First-principles data

According to r2SCAN meta-GGA, CdZn₄O₅ (I4̄m2, #119) (calculated at 300 K) has a lattice thermal conductivity of 15 W/(m K), an isotopically pure lattice thermal conductivity of 16 W/(m K), a lattice thermal conductivity in 100 nm grains of 9.9 W/(m K), a lattice thermal diffusivity of 5.6 mm²/s, an isochoric heat capacity of 2.67 MJ/(m³ K) and a heat capacity weighted anharmonic linewidth percent of frequency of 0.95. At the r2SCAN+rVV10 level, Sr₂CdAs₂ (Cmc2₁, #36) (calculated at 600 K) shows a lattice thermal conductivity of 1.1 W/(m K), an isotopically pure lattice thermal conductivity of 1.1 W/(m K), a lattice thermal conductivity in 100 nm grains of 0.87 W/(m K), a lattice thermal diffusivity of 0.73 mm²/s, an isochoric heat capacity of 1.44 MJ/(m³ K) and a heat capacity weighted anharmonic linewidth percent of frequency of 4.0. At the r2SCAN meta-GGA level, DyPdBi (F-43m) (at 300 K) shows a lattice thermal conductivity of 7.1 W/(m K), an isotopically pure lattice thermal conductivity of 7.2 W/(m K), a lattice thermal conductivity in 100 nm grains of 4.5 W/(m K), a lattice thermal diffusivity of 4.3 mm²/s, an isochoric heat capacity of 1.64 MJ/(m³ K) and a heat capacity weighted anharmonic linewidth percent of frequency of 0.78. According to r2SCAN meta-GGA, low cordierite Mg₂Al₄Si₅O₁₈ (calculated at 600 K) has a lattice thermal conductivity of 3.7 W/(m K), an isotopically pure lattice thermal conductivity of 3.7 W/(m K), a lattice thermal conductivity in 100 nm grains of 2.9 W/(m K), a lattice thermal diffusivity of 1.4 mm²/s, an isochoric heat capacity of 2.64 MJ/(m³ K) and a heat capacity weighted anharmonic linewidth percent of frequency of 3.2. At the r2SCAN meta-GGA level, Al₂SiO₅ (Pnnm, #58) (calculated at 600 K) shows a lattice thermal conductivity of 6.0 W/(m K), an isotopically pure lattice thermal conductivity of 6.0 W/(m K), a lattice thermal conductivity in 100 nm grains of 4.6 W/(m K), a lattice thermal diffusivity of 1.8 mm²/s, an isochoric heat capacity of 3.33 MJ/(m³ K) and a heat capacity weighted anharmonic linewidth percent of frequency of 3.8. At the r2SCAN meta-GGA level, fingerite (Cu₁₁V₆O₂₆) (calculated at 600 K) shows a lattice thermal conductivity of 1.4 W/(m K), an isotopically pure lattice thermal conductivity of 1.4 W/(m K), a lattice thermal conductivity in 100 nm grains of 1.3 W/(m K), a lattice thermal diffusivity of 0.42 mm²/s, an isochoric heat capacity of 3.34 MJ/(m³ K) and a heat capacity weighted anharmonic linewidth percent of frequency of 7.7. According to r2SCAN+rVV10, HgZn3Se4 (Pmn21) (at 300 K) has a lattice thermal conductivity (a) of 2.8 W/(m K), a lattice thermal conductivity (b) of 2.3 W/(m K) and a lattice thermal conductivity (c) of 2.7 W/(m K). According to r2SCAN meta-GGA, BaNd2PdO5 (P4/mbm) (at 600 K) has a lattice thermal conductivity of 1.7 W/(m K), an isotopically pure lattice thermal conductivity of 1.8 W/(m K), a lattice thermal conductivity in 100 nm grains of 1.6 W/(m K), a lattice thermal diffusivity of 0.67 mm²/s, an isochoric heat capacity of 2.62 MJ/(m³ K) and a heat capacity weighted anharmonic linewidth percent of frequency of 6.4.